[DD-PBE0 on HSE06 geometries] diamond cubic elemental silicon (Fd-3m), Cd substitutional, charge +1, spin 3/2, about Td symmetry, nucleus: Si with 4 Si at 2.33 to 2.36 Å, 3.89 Å from the atom with the most spin, mean of 12 alike (remark: the isotropic part lacks core polarization): isotropic ²⁹Si hyperfine coupling a = 0.77 MHz, axial ²⁹Si hyperfine coupling b (A∥ = a + 2b) = -1.14 MHz